Simulation summary

Compound, System, Functional, Remark, Quadrupole coupling C_Q of ¹⁷O [MHz]
low-density a-InGaZnO4 (ρ = 5.24 g/cm³), "O atom (bonded to 3 In and 1 Ga at 2.08 to 2.17 Å), non-defective cell, melt-quench realization 7", r2SCAN with semicore states, such values missed their lab check; a learned potential made the glass, -2.62